Simulation summary

Si(100)-(2×1), with one OH and one H on each dimer, and every OH on the same side of the row, after 3.4 exchanges per nm² of OH for Cl, one impact of a neutral 25 eV Ar atom, incident along the normal, on a line that passes 1.39 Å from Cl 1.9 Å above the top and 1.74 Å from Si 0.1 Å below the top, slab at 0 K, at the moment of the greatest force on the projectile by RPBE on r2SCAN geometries (remark: not checked against measurements; one trajectory, not a mean) → potential energy with respect to the substrate at rest and the projectile at infinite separation 6.48 eV
hydroxylated monoclinic HfO2(-111), with 2.3 terminal OH, 2.3 bridging OH and 2.3 H2O per nm², one impact of a neutral 50 eV Ar atom, incident along the normal, on a line that passes 1.16 Å from H 0.2 Å above the top and 1.18 Å from O 0.3 Å below the top, slab at 0 K, at the moment of the greatest force on the projectile by RPBE on r2SCAN geometries (remark: not checked against measurements; one trajectory, not a mean) → potential energy with respect to the substrate at rest and the projectile at infinite separation 29.19 eV
initially bare Cu(111), after adding 9.1 Cl per nm², one impact of a neutral 25 eV Ar atom, incident along the normal, aimed at a point 0.1 Å from the highest Cu atom, on a line that passes 1.83 Å from Cl 1.6 Å above the top and 1.97 Å from Cl 1.6 Å above the top, slab at 0 K, at the moment of the greatest force on the projectile by r2SCAN+rVV10 on r2SCAN geometries (remark: not checked against measurements; one trajectory, not a mean) → potential energy with respect to the substrate at rest and the projectile at infinite separation 11.64 eV
rearranged amorphous Si3N4 with F and NH, one impact of a neutral 35 eV Ar atom, incident along the normal, aimed at a point 0.1 Å from the highest Si atom, on a line that passes 0.69 Å from F 0.6 Å above the top and 0.10 Å from Si 0.8 Å below the top, slab at 0 K, at the moment of the greatest force on the projectile by PBEsol on r2SCAN geometries (remark: not checked against measurements; one trajectory, not a mean; a learned potential made the glass) → potential energy with respect to the substrate at rest and the projectile at infinite separation 10.08 eV
free-standing single-layer hexagonal BN, one impact of a neutral 25 eV Xe atom, incident along the normal, on a line that passes 0.71 Å from B at the top and 0.73 Å from N at the top, slab at 0 K, at the moment of the greatest force on the projectile by r2SCAN+rVV10 on r2SCAN geometries (remark: not checked against measurements; one trajectory, not a mean) → potential energy with respect to the substrate at rest and the projectile at infinite separation 7.84 eV
amorphous SiO2 with 4.1 Si-CH3 per nm², one impact of a neutral 25 eV Ar atom, incident along the normal, aimed at a point 0.1 Å from the middle of the widest gap between the top atoms, on a line that passes 1.83 Å from O 1.7 Å below the top and 1.53 Å from O 2.5 Å below the top, slab at 0 K, at the moment of the greatest force on the projectile by DFT-r2SCAN (remark: not checked against measurements; one trajectory, not a mean; a learned potential made the glass) → potential energy with respect to the substrate at rest and the projectile at infinite separation 11.81 eV
reconstructed F-terminated a-Al2O3 surface, one impact of a neutral 50 eV Ar atom, incident along the normal, aimed at a point 0.1 Å from the middle of the widest gap between the top atoms, on a line that passes 0.39 Å from Al 1.4 Å below the top and 1.55 Å from O 0.9 Å below the top, slab at 0 K, at the moment of the greatest force on the projectile by RPBE on r2SCAN geometries (remark: not checked against measurements; one trajectory, not a mean; a learned potential made the glass) → potential energy with respect to the substrate at rest and the projectile at infinite separation 26.08 eV